[rev-vdW-DF2] reaction ZrCpCl* → Zr(Cp)* + Cl* on Al-terminated D023-ZrAl3(110): zirconium-chlorine distance in the activated complex (bond being broken) = 3.46 Å, modulus of the imaginary harmonic frequency of the transition structure on a rigid slab = 72 cm^-1, q_ads(TS), net Bader charge = -0.15 e, ZPE correction to E_a,fwd = -0.02 eV